Calculated properties

GGA-PBEsol run on AgGaMg2S4 (#121) (remark: doubtful) finished: hole mass (harmonic mean over directions) = 2.041 m_e
OFR2 run on Cl4Cs3Fr3H2 (#12) (remark: doubtful) finished: hole mass (harmonic mean over directions) = 8.615 m_e